Task: estimate the r²SCAN result for Ag2 Ga1 In1 S4 [I-4, no. 82].
Answer: average on-site force constant of Ag 44 N/m, average on-site force constant of In 157 N/m, average on-site force constant of Ga 175 N/m and average on-site force constant of S 138 N/m

Task: estimate the r²SCAN result for RhSbS [P213].
Answer: average on-site force constant of Rh 235 N/m, average on-site force constant of Sb 215 N/m and average on-site force constant of S 164 N/m

Task: estimate the r²SCAN result for jervisite (NaScSi2O6).
Answer: average on-site force constant of Na 52 N/m, average on-site force constant of Sc 293 N/m, average on-site force constant of Si 728 N/m and average on-site force constant of O 325 N/m

Task: estimate the r²SCAN result for Rh1 Sc1 Si1 [Pnma, no. 62].
Answer: average on-site force constant of Sc 122 N/m, average on-site force constant of Rh 171 N/m and average on-site force constant of Si 173 N/m

Q: What does r2SCAN+rVV10 give for CdSe (cadmium(II) selenide) [P63mc, no. 186]?
A: The average on-site force constant of Cd is 90 N/m and the average on-site force constant of Se is 116 N/m.

Q: What does r2SCAN+rVV10 give for β-CsBiS2?
A: The average on-site force constant of Cs is 27 N/m, the average on-site force constant of Bi is 138 N/m and the average on-site force constant of S is 80 N/m.

Task: estimate the r2SCAN+rVV10 result for Se4 V1 [C2/c, no. 15].
Answer: average on-site force constant of V 226 N/m and average on-site force constant of Se 138 N/m

Q: What does r2SCAN+rVV10 give for Cd1 Mg1 Se2 [Cm, no. 8]?
A: The average on-site force constant of Mg is 99 N/m, the average on-site force constant of Cd is 91 N/m and the average on-site force constant of Se is 116 N/m.

Task: estimate the r2SCAN+U result for Cr1 La1 O6 Sb1 [Cc, no. 9].
Answer: average on-site force constant of La 138 N/m, average on-site force constant of Cr 433 N/m, average on-site force constant of Sb 589 N/m and average on-site force constant of O 215 N/m

Q: What does r2SCAN+U give for beta-sodium ferrite?
A: The average on-site force constant of Na is 62 N/m, the average on-site force constant of Fe is 347 N/m and the average on-site force constant of O is 202 N/m.

Q: What does r²SCAN give for AgGaGeS4 [I-4]?
A: The average on-site force constant of Ag is 48 N/m, the average on-site force constant of Ga is 178 N/m, the average on-site force constant of Ge is 254 N/m and the average on-site force constant of S is 149 N/m.

Q: What does r2SCAN+rVV10 give for Ba5 Sn1 Te6 [C2/m, no. 12]?
A: The average on-site force constant of Ba is 61 N/m, the average on-site force constant of Sn is 25 N/m and the average on-site force constant of Te is 54 N/m.

Q: What does r²SCAN give for gunningite (ZnSO4·H2O)?
A: The average on-site force constant of Zn is 141 N/m, the average on-site force constant of H is 248 N/m, the average on-site force constant of S is 1235 N/m and the average on-site force constant of O is 405 N/m.

Task: estimate the r²SCAN result for Pd3 S2 [R32, no. 155].
Answer: average on-site force constant of Pd 130 N/m and average on-site force constant of S 119 N/m

Q: What does r2SCAN+U give for Mo1 O6 Sc1 Zr1 [P42nm, no. 102]?
A: The average on-site force constant of Sc is 222 N/m, the average on-site force constant of Zr is 302 N/m, the average on-site force constant of Mo is 453 N/m and the average on-site force constant of O is 200 N/m.

Q: What does r²SCAN give for Gd1 La15 O24 [C2, no. 5]?
A: The average on-site force constant of La is 199 N/m, the average on-site force constant of Gd is 207 N/m and the average on-site force constant of O is 113 N/m.

Q: What does r²SCAN give for La2 Rh3 Si5 [Ibam, no. 72]?
A: The average on-site force constant of La is 139 N/m, the average on-site force constant of Rh is 155 N/m and the average on-site force constant of Si is 132 N/m.

Task: estimate the r²SCAN result for Cu1 O2 Rb1 [Cmcm, no. 63].
Answer: average on-site force constant of Rb 41 N/m, average on-site force constant of Cu 454 N/m and average on-site force constant of O 214 N/m

Task: estimate the r2SCAN+rVV10 result for Zn(NO3)2·2H2O [P21/c].
Answer: average on-site force constant of Zn 146 N/m, average on-site force constant of N 941 N/m, average on-site force constant of H 274 N/m and average on-site force constant of O 441 N/m

Q: What does r²SCAN give for ZnGaON [Pca21]?
A: The average on-site force constant of Zn is 167 N/m, the average on-site force constant of Ga is 315 N/m, the average on-site force constant of O is 199 N/m and the average on-site force constant of N is 315 N/m.

Task: estimate the r²SCAN result for Ta2Co [I4/mcm].
Answer: average on-site force constant of Ta 182 N/m and average on-site force constant of Co 180 N/m

Task: estimate the r2SCAN+rVV10 result for O8 Pd1 S2 [C2/m, no. 12].
Answer: average on-site force constant of Pd 596 N/m, average on-site force constant of S 1089 N/m and average on-site force constant of O 359 N/m

Q: What does r²SCAN give for AlVO4 (aluminium orthovanadate) [I-4, no. 82]?
A: The average on-site force constant of Al is 430 N/m, the average on-site force constant of V is 872 N/m and the average on-site force constant of O is 305 N/m.

Task: estimate the r²SCAN result for Cu1 Mg5 O6 [C2/m, no. 12].
Answer: average on-site force constant of Cu 176 N/m, average on-site force constant of Mg 188 N/m and average on-site force constant of O 190 N/m